r2SCAN+rVV10 gives the reaction O-H* + O-HfCl3* → (O)2HfCl2* + HCl (later ligand exchange; following O-H* + HfCl4 → O-HfCl3* + HCl; the grafted Hf is bonded to one O and two OH of the surface) on hydroxylated hexagonal La2O3(0001), with 10.0 OH per nm² (1.20 nm² cell) (remark: this method missed its lab check on barriers; a lower path may exist; the saddle may be that of another motion) a forward activation energy of 1.81 eV, a reverse reaction barrier relative to the adsorbed product state of 0.11 eV and an overall kinetic barrier for reaction and desorption (largest cumulative climb between any state and a later one) of 2.18 eV.
ωB97M-V//ωB97X-D3(BJ) predicts that the gas-phase ligand exchange SiCl(CH3)3 + Al(CH3)3 → Si(CH3)4 + Al(CH3)2Cl (remark: not checked against measurements) has a singlet TS enthalpy relative to isolated reactants (T = 298 K) of 88.0 kJ/mol.
ωB97M-V//ωB97X-D3(BJ) gives Ni(CO)3(PH3)⁺ → PH3⁺ + Ni(CO)3 (gas phase) (remark: not checked against measurements; the double hybrid and the other functionals disagree) an E_diss at 0 K of 3.48 eV.
LAK on r2SCAN geometries gives an O atom (bonded to 1 In and 2 Ga at 1.85 to 2.26 Å) in a-InGaZnO4 (low density, 5.53 g/cc) (defect-free, quenched sample 6) (remark: such values missed their lab check; a learned potential made the glass) a C_Q(¹⁷O) of 5.19 MHz.
PBE0-D3(BJ) on r2SCAN+rVV10 geometries predicts that the reaction Ge-S + HF → Ge-F + H-S of one molecule with one Ge-S bond in a-GeS2 (at one 2.23 Å bond picked as typical, with the attacked Ge bonded to 4 S, and the leaving S to 2 Ge at an angle of 109° to the bond) (remark: the same calculation in r2SCAN+rVV10 missed its lab check on reaction energies; a learned potential made the glass) has an energy of the product minus that of the free molecule plus the empty glass of 0.39 eV.
r2SCAN with semicore states gives an O atom (bonded to 2 In, 1 Ga and 1 Zn at 1.93 to 2.17 Å) in amorphous In-Ga-Zn oxide (In:Ga:Zn = 4:2:3) (defect-free, quenched sample 6) (remark: such values missed their lab check; a learned potential made the glass; the sign means little, as η is near 1) a C_Q(¹⁷O) of 2.36 MHz.
CCSD(T)//PBE0-D3(BJ) predicts that the gas-phase reaction Rh(thd)(CO)2 → Rh(CO)2 + thd (thd: 2,2,6,6-tetramethyl-3,5-heptanedionato) (remark: not checked against measurements) has a BDE_298 of 433.8 kJ/mol.
CCSD(T) with measured sublimation enthalpies and rev-vdW-DF2's formation energy of the solid gives the reaction 13/5 Al(CH3CH(CH2)CH3)3(g) + Ni(CH2CHCH2)Cp(g) → NiAl(s) + 8/5 AlCp(g) + 39/5 CH3C(CH2)CH3(g) + 49/10 H2(g) a ΔrH(298 K) of 4.93 eV.
transition-state theory with Eckart tunneling on r2SCAN-D4//ωB97X-D3(BJ) (ωB97X-V for some structures) gives the protolytic elimination of HF from WF6 + HCOOH to form W(HCOO)F5 in the gas phase (remark: the same calculation in ωB97M-V missed its lab check on rates) a log₁₀ of the second-order rate constant (cm³ molecule⁻¹ s⁻¹) in the infinite-pressure limit at 100 °C of -22.1, a log₁₀ of the second-order rate constant (cm³ molecule⁻¹ s⁻¹) in the infinite-pressure limit at 200 °C of -20.4, a log₁₀ of the second-order rate constant (cm³ molecule⁻¹ s⁻¹) in the infinite-pressure limit at 300 °C of -19.3 and a log₁₀ of the second-order rate constant (cm³ molecule⁻¹ s⁻¹) in the infinite-pressure limit at 400 °C of -18.4.
HSE06 on r2SCAN+rVV10 geometries gives Y impurity replacing Hf at the 180° DW on (100) in the polar o-phase (Pca2_1) of Hf0.5Zr0.5O2 (with the tetragonal pattern kept and the polar layers in register, cations ordered in planes that alternate along c, charge -1, defect at (0, 0, 0) of the non-polar parent's cell, one defect per 51 Å² of wall) (remark: not checked against measurements; the two domains differ here, though by symmetry they shouldn't; uncorrected for its images' field, which can attract the wall) an abs(ΔE) between the two domains of 0.029 eV.
PBEsol (partly with r2SCAN force constants) + T-matrix and Boltzmann transport predicts that the As_O defect in monoclinic gallium oxide (threefold (two tetrahedral Ga neighbors) O site, charge +1, no free-carrier scattering, averaged over directions) (remark: the same calculation in r2SCAN missed its lab check on dopants that give free carriers; the defect's scattering is probably a little low) has a lattice thermal conductivity (LTC) with 1 × 10^17 defects/cm^3 at room temperature of 17.0 W/m-K, a lattice component of the thermal conductivity at room temperature with 1 × 10¹⁸ defects per cm³ of 16.9 W/m-K, a lattice thermal conductivity (LTC) with 1 × 10^19 defects/cm^3 at room temperature of 16.3 W/m-K, a lattice thermal conductivity at room temperature for a defect concentration of 1 × 10²⁰ cm⁻³ of 12.7 W/m-K and a lattice thermal conductivity at room temperature for a defect concentration of 1 × 10²¹ cm⁻³ of 6.74 W/m-K.
PBE0-D3(BJ) gives the gas-phase reaction MoHF5 → MoF4 + HF (remark: not checked against measurements) a heat of reaction at 298 K (ΔH, negative if exothermic) of -53.4 kJ/mol and a molar reaction entropy Δ_rS_m at 298 K and 1 bar of 165 J/(mol K).